Computed values

A C atom (bonded to 3 H and Al; one of 2 alike) of intact adsorbed AlMe2(OiPr) on α-cristobalite SiO₂ (101) with silanol number αOH = 4.9 nm⁻² (single silanols) (surface coverage 0.61 nm⁻²) was studied in PBEsol ΔSCF on r2SCAN+rVV10 geometries (remark: not checked against measurements), where its ΔBE(C 1s) vs. C bonded to 3 H and Al in AlMe2(OiPr)(g) equals -0.99 eV.